Calculated properties

At the DFT (r2SCAN) level, Li2CuTaSe2S2 (Fmm2) shows a formation enthalpy of -1.02 eV per atom. According to hybrid DFT (HSE06), Mg₂Hg₅STe₆ (Cm, no. 8) has a formation enthalpy of -0.49 eV per atom. At the rev-vdW-DF2 level, NbMo3S2Se6 (P-6m2) shows a formation enthalpy of -0.80 eV per atom. At the rev-vdW-DF2 level, BaRh₃Sn₂ (P6/mmm, no. 191) (remark: doubtful: it includes the strain energy of another functional's geometry) shows a formation enthalpy of -0.22 eV per atom. At the DFT (LDA) level, TiAgB (P-3m1, no. 164) (remark: doubtful: it includes the strain energy of another functional's geometry) shows a formation enthalpy of -0.52 eV per atom. According to DFT (r2SCAN), Au₂Cu₃NiGa₂ (Amm2, no. 38) has a formation enthalpy of -0.07 eV per atom. At the PET-OMat-S (machine-learned potential) level, In₂Pb (Fm-3m, no. 225) shows a formation enthalpy of 0.09 eV per atom. At the RPA@PBEsol level, TiMnFe4 (F-43m) (remark: doubtful: it includes the strain energy of another functional's geometry) shows a formation enthalpy of -0.13 eV per atom. According to r2SCAN+rVV10, Pt₂S₂SeTe (Cm, no. 8) has a formation enthalpy of -0.44 eV per atom. At the DFT (r2SCAN) level, ThSi2-type YSi₂ (I4₁/amd, no. 141) shows a formation enthalpy of -0.58 eV per atom. According to MACE-MPA-0+D3(BJ) (machine-learned potential), MgHgZn₂Te₄ (R3m, no. 160) has a formation enthalpy of -0.40 eV per atom. According to hybrid DFT (HSE06), Mo₂GaC (P-6m2, no. 187) (remark: doubtful: it includes the strain energy of another functional's geometry) has a formation enthalpy of -0.07 eV per atom. According to HSE06+D3(BJ), HgF (F-43m, no. 216) (remark: doubtful: it includes the strain energy of another functional's geometry) has a formation enthalpy of -0.73 eV per atom. Experimentally, Hg2F2 (tetragonal, I4/mmm) has a formation enthalpy of -492 kJ/mol (298 K). According to optB88-vdW, PdIn₅ (P4/mmm, no. 123) (remark: doubtful: it includes the strain energy of another functional's geometry) has a formation enthalpy of -0.14 eV per atom. According to BEEF-vdW, Hf₃WSi₂C₆ (P3m1, no. 156) has a formation enthalpy of 0.03 eV per atom. At the SCAN+rVV10 level, PTe (Cmcm, no. 63) (remark: doubtful: it includes the strain energy of another functional's geometry) shows a formation enthalpy of 0.42 eV per atom.